Simulation summary

GGA-PBE predicts that rock salt europium monoselenide has a formation enthalpy of -2.06 eV atom⁻¹. In experiments on it, the formation enthalpy is -392.5 kJ/mol, or -2.034 eV/atom. r²SCAN gives LiSnMoF6 [Cm] a formation enthalpy of -2.61 eV atom⁻¹. GGA-PBE predicts that Li$_6$NH$_3$ [Pm-3n] has a formation enthalpy of -0.32 eV atom⁻¹. r²SCAN predicts that Nb$_6$Si$_2$B [P-62m] has a formation enthalpy of -0.53 eV atom⁻¹. HSE gives potassium hexafluorotitanate(IV) [Fm-3m] a formation enthalpy of -3.39 eV atom⁻¹. r²SCAN gives SnZnCu$_2$Se$_2$S$_2$ [Fmm2] a formation enthalpy of -0.52 eV atom⁻¹. r²SCAN predicts that AlPt$_4$Lu [I4/mmm] has a formation enthalpy of -1.15 eV atom⁻¹. r²SCAN gives OsLu [Fm-3m] (non-spin-polarized) a formation enthalpy of 0.78 eV atom⁻¹. r2SCAN+rVV10 predicts that NaKRb$_2$S$_4$ [C2] has a formation enthalpy of -1.03 eV atom⁻¹. r2SCAN+rVV10 gives HgTlBr$_3$ [Cmcm] a formation enthalpy of -0.71 eV atom⁻¹. r²SCAN gives Cs$_2$SbCl$_6$ [P-3m1] a formation enthalpy of -1.60 eV atom⁻¹. r²SCAN gives GaPdHf [Pnma] a formation enthalpy of -0.70 eV atom⁻¹. GGA-PBE gives Os$_2$CaB$_2$ [Fddd] (non-spin-polarized) a formation enthalpy of -0.23 eV atom⁻¹. r²SCAN predicts that MgW3H5 [R3m] has a formation enthalpy of 0.09 eV atom⁻¹. r²SCAN predicts that BaLiBr$_3$ [Ama2] has a formation enthalpy of -2.21 eV atom⁻¹. r²SCAN predicts that Rh$_2$TcRe$_2$ [R3m] has a formation enthalpy of -0.11 eV atom⁻¹. r²SCAN predicts that layered perovskite Ti$_3$La$_2$K$_2$O$_{10}$ has a formation enthalpy of -3.32 eV atom⁻¹. r2SCAN+U gives Li3Fe4MoO8 [C2/m] a formation enthalpy of -1.82 eV atom⁻¹. HSE06+D3 predicts that CaGeOTeS [P2$_1$2$_1$2$_1$] has a formation enthalpy of -1.45 eV atom⁻¹. r2SCAN+rVV10 predicts that Sr2ZnO2Cl2 [I4/mmm] has a formation enthalpy of -2.64 eV atom⁻¹. r²SCAN predicts that Ni$_2$La$_2$O$_5$ [C2/c] has a formation enthalpy of -2.54 eV atom⁻¹. r²SCAN gives Sn$_5$Ni$_3$Cs [R-3m] a formation enthalpy of -0.14 eV atom⁻¹. r2SCAN+U predicts that Rb2Fe2OCl6 [R-3m] has a formation enthalpy of -1.57 eV atom⁻¹. GGA-PBE predicts that Mn$_2$LiF$_5$ [P-1] has a formation enthalpy of -2.45 eV atom⁻¹.